Simulation summary

Within r²SCAN, the Hf vacancy on the Hf/Si-terminated (001) surface of C49 HfSi$_2$ (ideal cut) (remark: this method missed its lab check on pure metals' adatoms; its lowest form is Si vacancy plus Si on Hf's site; a lower path may exist; this ideal face wouldn't be stable in equilibrium) is found to have a migration barrier along [100] of 2.34 eV, an activation energy for diffusion along [100] (formation + migration), stoichiometric crystal at 300 °C of 2.75 eV, a migration barrier along [100] relative to the lowest metastable state on the path of 2.18 eV and a saddle-point energy E$_{sp}$ for jumps parallel to [100], measured from the unreconstructed defect of 2.14 eV.

Within RPBE, the Si vacancy on Si-terminated CrB-type YSi(110) (ideal cut, lowest-energy termination) (remark: the same calculation in r2SCAN missed its lab check on pure metals' adatoms; a lower path may exist; uses lower magnetic states in which it wasn't relaxed; this ideal face wouldn't be stable in equilibrium) is found to have a migration energy barrier transverse to [001] of 2.54 eV and a total activation energy of diffusion (E$_{form}$ + E$_{mig}$), direction perpendicular to [001], stoichiometric crystal at 300 °C of 2.85 eV.

Within r²SCAN, diffusion of the Al self-interstitial along the metastable form of the coincidence interface of NiAl(110) with N-terminated wurtzite AlN(000-1) (matched at 8:11 surface cells, rotated by 12.4°, AlN strained by 3.7% and -2.7%) (remark: this method missed its lab check; an idealized interface; the defect's lowest form includes an antisite, and might come apart; a path might leave an antisite behind; may depend on the cell's width; the clean interface may be only metastable) is found to have a migration barrier along [001] of 3.12 eV, an excess migration barrier over bulk for the easiest direction of 1.22 eV and a migration barrier in the easiest direction minus the bulk's, plus the segregation energy of -4.46 eV.

the Al vacancy on Al/Mo-terminated A15 Mo3Al(211) (ideal cut, lowest-energy termination) was studied in RPBE (remark: the same calculation in r2SCAN missed its lab check on pure metals' adatoms; its lowest form is Mo vacancy plus Mo on Al's site; a lower path may exist; this ideal face wouldn't be stable in equilibrium), where its migration energy barrier transverse to [01$\bar{1}$] equals 2.17 eV, its total activation energy of diffusion (E$_{form}$ + E$_{mig}$), direction perpendicular to [01$\bar{1}$], stoichiometric crystal at 300 °C equals 3.59 eV and its migration barrier across [01$\bar{1}$] relative to the lowest metastable state on the path equals 1.90 eV.

Within optB86b-vdW on r²SCAN geometries, Ru diffusing by the vacancy mechanism in pentatitanium trisilicide (Ti$_5$Si$_3$) in P6$_3$/mcm, No. 193 (on Ti's site, paired with a vacancy of Ti) (remark: not checked against measurements; activation energies built on it missed their lab check) is found to have a migration energy along [001] of 2.93 eV, an upper-bound activation energy for migration in three dimensions of 3.54 eV and an E$_{saddle}$,max (solute hops) − E$_{min}$ (solute–vacancy pair) of 2.72 eV.

La migration by the vacancy mechanism in TiSi2 in Fddd (on Si's site, paired with a vacancy of Si, axes a < b < c) was studied in RPBE on r²SCAN geometries (remark: not checked against measurements; activation energies built on it missed their lab check), where its 3D migration barrier equals 2.06 eV and its E$_{saddle}$,max (solute hops) − E$_{min}$ (solute–vacancy pair) equals 1.46 eV.

Within r²SCAN, diffusion of interstitial Ni in titanium nitride (TiN) in Fm$\bar{3}$m, No. 225 (remark: not checked against measurements) is found to have a 3D migration barrier of 1.22 eV and an E$_{sol}$ of Ni at the highest saddle point (μ_Ni = E$_{bulk}$) of 7.34 eV.

Within HSE, Cl migration by the interstitial mechanism in bixbyite In2O3 in Ia-3 (path: the lowest for long-range travel, charge -1) (remark: not checked against measurements) is found to have a migration energy ΔE$_m$ of 2.07 eV, a migration volume ΔV$_m$ = ∂E$_m$/∂P of -2.7 Å^3, a biaxial strain sensitivity of the activation energy for migration, (001) plane, tension positive, signed minimum over orientations of -10 meV/%, a dE_m/dε for in-plane biaxial strain, (001) plane (ε > 0 in tension, max. over orientations) of 107 meV/%, a minimum strain derivative of the migration barrier over orientations, uniaxial stress along [110] (tensile strain positive) of -36 meV/% and a maximum strain derivative of the migration barrier over orientations, uniaxial stress along [110] (tensile strain positive) of 57 meV/%.

Migration of the $\mathrm{Fe_{La}}$–$\mathrm{V_{La}}$ pair in A-type lanthanum oxide (path: the lowest for long-range travel within one plane, charge -3) was studied in GGA-PBEsol (remark: not checked against measurements), where its migration energy ΔE$_m$ equals 1.53 eV.

Within GGA-PBEsol, the Ru vacancy on the Al-terminated (101) surface of Os$_2$Al$_3$-type Ru$_2$Al$_3$ (ideal cut, lowest-energy termination) (remark: the same calculation in r2SCAN missed its lab check on pure metals' adatoms; its lowest form is Al vacancy plus Al on Ru's site; this ideal face wouldn't be stable in equilibrium; uses lower magnetic states in which it wasn't relaxed) is found to have a migration barrier along [010] of 1.59 eV, an activation energy for diffusion along [010] (formation + migration), stoichiometric crystal at 300 °C of 2.65 eV and a migration barrier along [010] relative to the lowest metastable state on the path of 1.59 eV.

Sc_Al–V_Al defect complex in ScAl in Pm$\bar{3}$m, No. 221 was studied in RPBE (remark: the same calculation in r2SCAN missed its lab check on diffusion in compounds), where its migration energy ΔE$_m$ equals 1.52 eV, its Q (formation plus migration), stoichiometric crystal at 300 °C equals 3.03 eV and its migration energy referenced to the lowest-energy metastable state on the migration path equals 1.46 eV.

Ag diffusing by the vacancy mechanism in tantalum carbide (TaC) in Fm$\bar{3}$m, No. 225 (on C's site, paired with a vacancy of C) was studied in r²SCAN (remark: not checked against measurements; activation energies built on it missed their lab check), where its 3D migration barrier equals 3.30 eV and its E$_{saddle}$,max (solute hops) − E$_{min}$ (solute–vacancy pair) equals 3.03 eV.

the Rh vacancy on Al/Rh-terminated CsCl-type RhAl(211) (ideal cut) was studied in r²SCAN (remark: this method missed its lab check on pure metals' adatoms; uses lower magnetic states in which it wasn't relaxed; this ideal face wouldn't be stable in equilibrium), where its migration barrier along [01$\bar{1}$] equals 2.45 eV and its migration energy barrier transverse to [01$\bar{1}$] equals 3.11 eV.

As migration by the interstitial mechanism in 3C-SiC in F-43m (path: the lowest for long-range travel, charge +1) was studied in r²SCAN (remark: a change of spin could lower the barrier; not checked against measurements), where its migration energy ΔE$_m$ equals 3.42 eV.

Li diffusing by the vacancy mechanism in molybdenum (Mo) in Im$\bar{3}$m, No. 229 (on Mo's site, paired with a vacancy of Mo) was studied in RPBE on r²SCAN geometries (remark: not checked against measurements), where its 3D migration barrier equals 1.19 eV, its E$_{saddle}$,max (solute hops) − E$_{min}$ (solute–vacancy pair) equals 0.46 eV and its binding energy of the solute–vacancy pair (positive values mean binding) equals 0.01 eV.

Ru migration by the vacancy mechanism in MoP in P-6m2 (on P's site, paired with a vacancy of P) was studied in r²SCAN (remark: not checked against measurements; an upper bound; a lower path may be missing; activation energies built on it missed their lab check), where its activation energy for migration within the (001) plane equals 2.02 eV, its upper-bound activation energy for migration in three dimensions equals 3.17 eV and its E$_{saddle}$,max (solute hops) − E$_{min}$ (solute–vacancy pair) equals 1.39 eV.

Within HSE, H migration by the interstitial mechanism in zinc-blende ZnS in F-43m (path: the lowest for long-range travel, charge -1) (remark: not checked against measurements) is found to have a migration energy ΔE$_m$ of 1.09 eV, a migration volume ΔV$_m$ = ∂E$_m$/∂P of 0.3 Å^3, a biaxial strain sensitivity of the activation energy for migration, (001) plane, tension positive, signed minimum over orientations of -77 meV/%, a dE_m/dε for in-plane biaxial strain, (001) plane (ε > 0 in tension, max. over orientations) of 37 meV/%, a minimum strain derivative of the migration barrier over orientations, uniaxial stress along [110] (tensile strain positive) of -108 meV/% and a maximum strain derivative of the migration barrier over orientations, uniaxial stress along [110] (tensile strain positive) of 30 meV/%.

the Mo atom adsorbed on Al-terminated Al$_8$Mo$_3$(001) (C2/m phase) (ideal cut, lowest-energy termination, cell with β = 101°) was studied in GGA-PBEsol (remark: the same calculation in r2SCAN missed its lab check on pure metals' adatoms; uses lower magnetic states in which it wasn't relaxed), where its migration barrier along [0$\bar{1}$0] equals 1.18 eV and its activation energy for diffusion along [0$\bar{1}$0] (formation + migration), stoichiometric crystal at 300 °C equals 2.13 eV.

diffusion of the Si self-interstitial along the coincidence interface of B20 CoSi(001) with Ti-terminated TiN(111) (matched at 6:15 surface cells, rotated by 0°, TiN strained by 1.5% and -2.4%) was studied in r²SCAN (remark: this method missed its lab check; an idealized interface; the host has moments that may be an artifact; not relaxed in its magnetic state; the interface was relaxed in a higher electronic state), where its migration barrier along [100] equals 1.95 eV and its migration barrier along [010] equals 1.95 eV.

Within r²SCAN, diffusion of interstitial Ru in α-alumina (path: the lowest for long-range travel within one plane, charge +1) (remark: not checked against measurements) is found to have a migration energy ΔE$_m$ of 2.79 eV.

diffusion of the Ru self-interstitial along the Σ7 (321)[-111] symmetric tilt grain boundary in CsCl-type RuAl was studied in RPBE (remark: not checked against measurements), where its migration barrier along [$\bar{1}$11] equals 0.36 eV.

Diffusion of interstitial Al in gallium arsenide (GaAs) (path: the lowest for long-range travel, charge +3) was studied in GGA-PBEsol, where its migration energy ΔE$_m$ equals 0.83 eV.

Cu diffusing by the vacancy mechanism in tantalum nitride (TaN) in P$\bar{6}$m2, No. 187 (on N's site, paired with a vacancy of N) was studied in PBEsol on r²SCAN geometries (remark: not checked against measurements; activation energies built on it missed their lab check), where its activation energy for migration within the (001) plane equals 2.99 eV, its upper-bound activation energy for migration in three dimensions equals 5.70 eV and its E$_{saddle}$,max (solute hops) − E$_{min}$ (solute–vacancy pair) equals 0.71 eV.

Al migration by the vacancy mechanism in Cu in Fm-3m (path: the lowest for long-range travel, on Cu's site, paired with a vacancy of Cu) was studied in GGA-PBEsol, where its migration energy ΔE$_m$ equals 0.78 eV.

Co migration by the vacancy mechanism in Ta2AlC in P63/mmc (on Al's site, paired with a vacancy of Al) was studied in PBEsol on r²SCAN geometries (remark: not checked against measurements; a lower path may be missing; activation energies built on it missed their lab check), where its activation energy for migration within the (001) plane equals 0.71 eV and its E$_{saddle}$,max (solute hops) − E$_{min}$ (solute–vacancy pair) equals 0.71 eV.

Within r²SCAN, the Al self-interstitial ($\mathrm{Al_{i}}$) in Pt$_2$Al$_3$ in P$\bar{3}$m1, No. 164 (remark: this method missed its lab check on diffusion in compounds) is found to have an in-plane migration energy E$_m$ (⊥ c) of 1.20 eV, a sum of defect formation energy and basal-plane migration barrier, stoichiometric crystal at 300 °C of 2.68 eV, a migration energy E$_m$ (∥ c) of 0.70 eV and a c-axis diffusion activation energy Q, E$_f$ + E$_m$, stoichiometric composition at 300 °C of 2.17 eV.

Diffusion of interstitial Ar in germanium (Ge) (path: the lowest for long-range travel, charge 0) was studied in GGA-PBEsol, where its migration energy ΔE$_m$ equals 1.19 eV.

diffusion of the Si self-interstitial along the (101) twin boundary in MnP-type NiSi was studied in r²SCAN (remark: not checked against measurements; a path might leave an antisite behind), where its migration barrier along [010] equals 1.55 eV.

W vacancy diffusion in tungsten (W) in Im$\bar{3}$m, No. 229 (self-diffusion) was studied in optB86b-vdW on r²SCAN geometries (remark: not checked against measurements), where its 3D migration barrier equals 1.73 eV.

Diffusion of interstitial Ag in dimolybdenum nitride (Mo$_2$N) in I4$_1$/amd, No. 141 was studied in optB86b-vdW on r²SCAN geometries (remark: not checked against measurements; the host's order may not be its lowest; the perfect host can distort, which makes this less sure; a lower, rearranged form of the interstitial may be missing), where its 3D migration barrier equals 2.25 eV and its E$_{sol}$ of Ag at the highest saddle point (μ_Ag = E$_{bulk}$) equals 7.72 eV.

Within GGA-PBEsol, the silicon adatom on the mixed hafnium–silicon termination of FeB-type HfSi(001) (ideal cut, lowest-energy termination) (remark: the same calculation in r2SCAN missed its lab check on pure metals' adatoms; this ideal face wouldn't be stable in equilibrium) is found to have a migration barrier along [010] of 1.26 eV.

Diffusion of interstitial Br in polar orthorhombic hafnium oxide in Pca2$_1$, No. 29 (path: the lowest for long-range travel along one line, charge +1) was studied in r²SCAN (remark: not checked against measurements), where its migration energy ΔE$_m$ equals 1.04 eV.